Simulation summary

* amorphous InGaZnO4 of low density (4.75 g/cm³), H atom (of a hydroxyl; nearest O at 0.976 and 3.00 Å; its O has Zn at 1.98 Å (which has 4 O), Zn at 2.10 Å (3 O), In at 2.44 Å (5 O); H at 1.71 Å) at two interstitial H from a split H2 (charge 0; as one H on metal and a hydroxyl; the metals nearest to either H are In at 1.7 Å, Zn at 2.4 Å, Zn at 2.4 Å, In at 2.8 Å and Zn at 3.4 Å): HSE06 on r2SCAN geometries (remark: such values missed their lab check, which had only other elements; a learned potential made the glass; the structure isn't a minimum in HSE06) ²H quadrupole coupling constant C_Q 0.271 MHz, EFG tensor asymmetry 0.04
* cubic diamond (carbon), Sn<sub>C</sub>-N<sub>C</sub> pair, charge 0, spin 1/2, about Cs symmetry, nucleus: C with 3 C at 1.49 to 1.50 Å, with the most spin: r2SCAN on HSE06 geometries (remark: in a test radical the isotropic part was over 25% off the all-electron value) isotropic ¹³C hyperfine coupling constant 211 MHz, ¹³C anisotropic hyperfine parameter b (A∥ = a + 2b) 68.9 MHz